Ca3Pd7Ag2 [C2/m], V_{Pd}^0 center (7-fold site), supercell size: 36 atoms, reference: pure elements; PET-OMat-S (machine-learned potential); defect formation energy 1.3 eV
SnGeSi6 [Pmm2], neutral Sn vacancy, 32-atom cell; HSE06 (remark: doubtful: the moment doesn't fit the electron count, so bands are partly filled on this k-mesh); theoretical E_LUMO − E_HOMO 0.000 eV; cell spin magnetic moment 0.750 μ_B; largest atomic spin magnetic moment 0.096 μ_B
Mg4Hg4SeSTe6 [Cm]; HSE06 (remark: doubtful: it includes the strain energy of another functional's geometry); excess enthalpy over a mechanical mixture of P3m1 Mg2Hg2STe3 and P3m1 Mg2Hg2SeTe3 -0.097 meV/atom
SnPtGe [F-43m], Bi_{Ge} center, 1/8 substitution; HSEsol; average DOS within approximately ±0.4 eV of the Fermi level 0.356 states/eV per atom
MgGa2HfO6 [R3], Mg_{Ga}^0 center (site 1 of 2), supercell size: 40 atoms, reference: pure elements; PBEsol; defect formation energy 0.3 eV
Al2AsBi [I-42d], As_{i}^0 center, supercell size: 32 atoms, reference: pure elements; r²SCAN+D4 (remark: doubtful: it includes the strain energy of another functional's geometry); defect formation energy 2.5 eV
AlB2-type manganese diboride; PBEsol+DMFT; maximum long-time d-shell magnetic moment in the paramagnetic phase 1.810 μ_B; max. instantaneous d moment 2.495 μ_B
In3Ga5P7As [Cm], V_{In}^0 center (site 2 of 3), supercell size: 32 atoms, reference: pure elements; optB88-vdW (remark: doubtful: it includes the strain energy of another functional's geometry); defect formation energy 3.3 eV
Ni2SnSb [P-6m2]; MACE-MPA-0 (machine-learned potential); average volume per atom 18 Å³/atom
WPt2 [Immm], Zr_{W} center, 1/9 substitution; HSE06; substitutional energy -2.3 eV
ZrSc7Si [Fmm2]; optB88-vdW (remark: doubtful: it includes the strain energy of another functional's geometry); heat of formation -0.1 eV atom⁻¹
Y3Sc7 (010) [C2/m], d_slab = 9.4 Å; r2SCAN; average nearest-neighbor distance ⟨d_NN⟩ 3.167 Å; slab thickness between the outermost nuclei 7.127 Å; minimum distance between any two atoms 3.079 Å
CaMnRuGe2 (100) [I-4m2], d_slab = 8.0 Å; PBEsol; average nearest-neighbor distance ⟨d_NN⟩ 2.539 Å; slab thickness between the outermost nuclei 6.432 Å; minimum distance between any two atoms 2.401 Å
Al6As5Sb [R3]; HSE06; theoretical largest gap near E_F 2.113 eV; theoretical E_LUMO − E_HOMO 2.113 eV
TiPt2CuAl2 (110) [P2/m], d_slab = 7.5 Å; HSE06; average DOS within approximately ±0.2 eV of the Fermi level 0.449 states/eV per atom
Cu2ZnSnS4 [I-42m], Pt substituting for Zn, 1 in 4; r2SCAN; a-axis lattice constant 5.421 Å; lattice constant c 10.81 Å; avg. dopant–NN distance (4 neighbors) 2.349 Å; relative change in mean atomic volume 0.175 %